1. a-InGaZnO4, O atom (bonded to 1 In and 2 Zn; 3.14 Å from the defect) at an O vacancy (charge +2; the missing O was bonded to 2 In, 1 Ga and 1 Zn; nearest metals In at 2.3 Å, In at 2.3 Å, Zn at 2.5 Å, Ga at 2.9 Å and Ga at 3.2 Å): HSE06 on r2SCAN geometries (remark: such values missed their lab check; a learned potential made the glass) ¹⁷O QCC (C_Q) 5.50 MHz
2. a-MoO3 with 4.1 OH/nm² (Mo native oxide model), reaction MoF6 → MoF5* + F* (with one of the surface's OH pulled off it and onto the Mo, so that the unit has no bond to the surface), 10 Pa gas pressure, 1.46 nm² cell: transition-state theory on rev-vdW-DF2//r2SCAN+rVV10 (remark: this method missed its lab check on sticking probabilities; from a constrained structure, not a true saddle; one patch of a glass that a learned potential made; with estimated vibrations) Arrhenius activation energy of the surface reaction starting from the adsorbed state at 250 °C 0.28 eV, log10 of the first-order rate constant for reaction of the adsorbed species, in s⁻¹, at 250 °C 11.3, log10(forward TOF / s⁻¹) at 250 °C, without the back reaction -1.3
3. amorphous HfO2 surface with an OH density of 6.7 nm⁻², reaction O-H* + Hf(NMe2)4 → O-Hf(NMe2)3* + HNMe2 (Hf(NMe2)4 = tetrakis(dimethylamido)hafnium) at a full inhibitor layer of 3-hexyne (bound by hexyne + H* → C6H11*; 2.5 per nm²), 10 Pa gas pressure, 1.19 nm² cell: transition-state theory on optB88-vdW//r2SCAN+rVV10 (remark: not checked against measurements; a surface atom is drawn up, over an unknown barrier; an unconfirmed saddle; one patch of a glass that a learned potential made; the top may be a constrained point on the way into the layer; with estimated vibrations) log10(r_net / s⁻¹) per site at 150 °C, competing reactions neglected -11.9, log10(r_net / s⁻¹) per site at 250 °C, competing reactions neglected -10.6, log10(r_net / s⁻¹) per site at 350 °C, competing reactions neglected -9.8
4. a-Ga2O3, O atom (bonded to 2 Ga; 2.69 Å from the defect) at interstitial H (charge -1; as a hydroxyl; nearest metals Ga at 2.4 Å, Ga at 2.5 Å, Ga at 2.5 Å, Ga at 2.6 Å and Ga at 2.9 Å): r²SCAN (remark: not checked against measurements; a learned potential made the glass; metals trap two of the electrons, and in HSE06 such forms are almost never as stable as charge +1; without the cell's charged background, about 0.2 eV higher per unit of positive charge; with the core hole its sign may differ) O 1s XPS binding energy shift (initial-state approximation) referenced to the mean of all O sites in the defect-free film -0.05 eV, initial-state contribution to the O 1s binding energy shift, referenced to the same atom with no defect present 0.41 eV
5. 3C-SiC:Ge (F-43m, 1.56% of C sites, [Ge] = 7.6×10²⁰ cm⁻³), periodic neutral impurities, r2SCAN lattice of the undoped host, spin-orbit coupling neglected: r²SCAN (remark: not checked against measurements; the valence band edge is ill-defined) calculated average in-gap impurity band energy relative to the VBM 0.34 eV, calculated E_min − E_VBM for the impurity band in the gap 0.17 eV, calculated in-gap impurity band maximum above the valence band edge 0.48 eV, fractional occupancy f of the in-gap impurity band 100 %, fraction of the in-gap impurity band localized on Ge 23 %, combined contribution of the sites adjacent to the Ge dopant to the in-gap defect band 16 %
6. the reaction SiCl2* → SiCl* + Cl* on Si-terminated ZrSi2(021) (axes c < a < b): RPBE//rev-vdW-DF2 (remark: not checked against measurements) ΔE_rxn (species adsorbed separately) -0.78 eV
7. sigma-5 (310)[001] symmetric tilt grain boundary in fcc Ir with F impurity, on the Ir site under the strongest compression, 1 solute/0.94 nm²: r²SCAN (remark: this method missed its lab check) E_seg relative to a substitutional site in bulk Ir (negative if bound) 0.14 eV
8. bare Ru(0001), reaction [C4H10O3P]H* + Ru(EtCp)(dmpd) → [C4H10O3P]Ru(EtCp)* + Hdmpd (Ru(EtCp)(dmpd) = (2,4-dimethylpentadienyl)(ethylcyclopentadienyl)ruthenium) at a full inhibitor layer of butylphosphonic acid (bound by BuPO3H2 → PC4H10O3* + ½ H2; 5.7 per nm²), less one molecule per cell,, 1.57 nm² cell, gas at 10 Pa: transition-state theory on optB88-vdW//r2SCAN+rVV10 (remark: not checked against measurements; from a constrained structure, not a true saddle; the reference layer relaxed to a lower form; with estimated vibrations) log10 of the first-order rate constant for reaction of the adsorbed species, in s⁻¹, at 250 °C -24.2
9. gas-phase reaction AlEtCl2 → AlCl2 + Et: PBE0-D3(BJ) (remark: not checked against measurements) bond strength as the dissociation enthalpy at T = 298 K 310.8 kJ/mol, reaction entropy change at 298 K, 1 bar 178 J/(mol K)
10. Si3Ge (P-4m2) with a substitutional Ga concentration of 2.5×10²⁰/cm³ (2.08% of Ge lattice sites), chemically ordered alloy, periodic neutral impurities, r2SCAN lattice of the undoped host, spin-orbit coupling neglected: r²SCAN (remark: not checked against measurements) Fermi velocity relative to that of the undoped band, corrected for supercell zone folding 0.99, unfolded spectral weight at the Fermi wave vector kF 95 %, fraction of the band's weight on gallium at the Fermi surface 2.2 %, projection of the pristine host band onto the atom the dopant replaces, at the Fermi surface 0.7 %
11. CHC(CF3)O_ads on rhodium (111): optB88-vdW//rev-vdW-DF2 (remark: the same calculation in rev-vdW-DF2 missed its lab check) formation energy relative to CH4(g), H2O(g), HF(g) and H2(g) 4.55 eV
12. ligand substitution [Au(H2O)2]⁺ + C5H7O2⁻ → [Au(C5H7O2)(H2O)] + H2O in aqueous solution, ligand, in any protonation state: acetylacetonate: ωB97M-V/SMD//B3LYP-D4 with 12 explicit outer waters (remark: this method missed its lab check; the method's mean absolute error on like measurements is 1.8 log units) log stability constant (log₁₀ K) at 25 °C 12.8, ΔrG° at 25 °C -73.2 kJ/mol